First-principles data

## diamond cubic Si, Sn_Si-Cu_i, q = 0, S = 1/2, approximately C_2v symmetry
DD-PBE0 on HSE06 geometries results
remark: probably depends on the cell's size
net spin magnetization summed over all Cu sites: 0.10 electrons
net spin magnetization summed over all Si sites: 0.89 electrons
net spin magnetization summed over all Sn sites: 0.01 electrons